Computed values

Calculations on an O vacancy with 2 N in place of 2 O beside it near the interface of amorphous HfO2 on monolayer WS2 (in the amorphous HfO2, 1.1 Å away from interface 1) with HSE06+D3(BJ) (remark: one site in one model; a metastable level; involves a charge at which two N have bonded as N2 or its anion; a nearby site is lower; a lower state of another sort isn't counted; the defect moves or rebonds away from this site; includes a wider rearrangement of the stack; this method missed its lab check) yield a CTL (+5/+4) referenced to the VBM of single-layer WS2 of 1.62 eV and a CTL (+4/+3) referenced to the VBM of single-layer WS2 of 2.01 eV.